- C$_4$Mg$_3$N$_8$Zn in R$\bar{3}$m: LDA CBM effective mass 0.64 mₑ
- ReSSe in I$\bar{4}$m2, $\mathrm{N_{S}}$, substitution level 1/8: AK13 (remark: doubtful) total spin magnetic moment of the cell 0.330 μB, highest spin magnetic moment among all atomic sites 0.055 μB
- C$_2$GeSi$_9$ in Pmm2: TASK electronic density of states near the Fermi level (within about 0.4 eV) 0.022 states/eV per atom
- Sr4Cu2Al3 in C2/m, (110) surface, 7.8 Å film: BEEF-vdW work function 2.69 eV
- Al$_2$As$_4$Sr$_3$ in C2/m: r2SCAN E$_{form}$ -1.11 eV atom⁻¹
- (100)-oriented GeNi$_3$ surface in I4/mmm, 5.4-Å-thick slab: LDA (remark: doubtful: it includes the strain energy of another functional's geometry) E$_{surf}$ 2.37 J/m²
- In$_3$Sn in P4/mmm, neutral $\mathrm{B_{i}}$, simulation box of 32 atoms: TASK electronic density of states near the Fermi level (within about 0.4 eV) 0.411 states/eV per atom
- (101)-oriented Ag$_2$BeI$_4$ surface in I$\bar{4}$2m, 16.7-Å-thick slab: SCAN+rVV10 electron affinity 3.32 eV
- YTaCo4B4 in P4/mmm, neutral Ta vacancy, 40-atom cell, from the pure elements: PET-OMat-S (machine-learned potential) E$_{form}$ 3.50 eV
- chalcopyrite AgAlSe$_2$, $\mathrm{Pb_{Al}}$, substitution level 1/10: BEEF-vdW total spin magnetic moment of the cell 0.929 μB, highest spin magnetic moment among all atomic sites 0.107 μB
- Ge$_3$Si$_8$Sn$_3$ in P1, neutral $\mathrm{Vac_{Si}}$ (site 1 of 8), pure-element reservoirs, 42-atom supercell: PET-MAD-S 1.6 (machine-learned potential) E$_{form}$ 3.52 eV
- AlC$_6$Nb$_{12}$Si$_5$ in P$\bar{6}$2m: r²SCAN+rVV10 (remark: doubtful: it includes the strain energy of another functional's geometry) mixing energy relative to Nb$_2$AlC and Nb$_2$SiC in the P63/mmc structure 10.62 meV atom⁻¹